Simulation summary

C2H7N3O2 (No. 2), at a pressure of 3 GPa | DFT (LDA) (remark: doubtful) | orientationally averaged effective hole mass (harmonic average) 2.708 m_e
C2N2O6S2 (No. 15), at a pressure of 6 GPa | r2SCAN+D3(BJ) (remark: doubtful) | orientationally averaged effective hole mass (harmonic average) 4.551 m_e
InAl4Sb2As3 (I-4m2) | DFT-r2SCAN | orientationally averaged effective hole mass (harmonic average) 0.203 m_e | G_Hill 36.01 GPa | Young's modulus (Voigt–Reuss–Hill average) 90.73 GPa | elastic stiffness constant C11 118.1 GPa | elastic stiffness constant C12 24.43 GPa
Mg2Sn2P3As (C2) | DFT (LDA) | orientationally averaged effective hole mass (harmonic average) 0.230 m_e
TiGe2O6 (No. 162), in the unit cell of ZrGe2O6 | TASK (remark: doubtful) | orientationally averaged effective hole mass (harmonic average) 1.628 m_e
C12F8N4O2 (No. 12) | DFT-PBEsol (remark: doubtful) | orientationally averaged effective hole mass (harmonic average) 4.165 m_e
KHCl2 (No. 140) | rev-vdW-DF2 (remark: doubtful) | orientationally averaged effective hole mass (harmonic average) 1.348 m_e
Hf2Sn3S6Se4 (No. 156) | rev-vdW-DF2 | orientationally averaged effective hole mass (harmonic average) 0.321 m_e
CsNa2TaSe3O (No. 8) | DFT-PBEsol | orientationally averaged effective hole mass (harmonic average) 1.055 m_e
Na2AgTlF6 (R3), at 2.5 GPa | GLLB-SC (remark: doubtful) | orientationally averaged effective hole mass (harmonic average) 5.613 m_e
C4H6N6O3 (No. 15), at a pressure of 3 GPa | rVV10 | orientationally averaged effective hole mass (harmonic average) 3.524 m_e
Na4C4P3N (No. 38) | DFT-PBEsol | orientationally averaged effective hole mass (harmonic average) 2.359 m_e | total energy with respect to the Fmm2-ordered phase -6.255 meV/atom
HfO3 (No. 63), -1% biaxial strain parallel to (010) | optB88-vdW | orientationally averaged effective hole mass (harmonic average) 3.422 m_e
MnB2GeO6 (No. 148), ferromagnetic | r2SCAN+rVV10 (remark: doubtful) | orientationally averaged effective hole mass (harmonic average) 3.373 m_e
Y2S3 (No. 206) | DFT-PBEsol | orientationally averaged effective hole mass (harmonic average) 0.770 m_e
Ga4Al3NP6 (No. 160) | DFT-r2SCAN | orientationally averaged effective hole mass (harmonic average) 0.306 m_e